r²SCAN gives tetragonal URu₂Zn (P4/mmm, No. 123) a μ0M of 0.057 T and a spin polarization at EF of 53 %.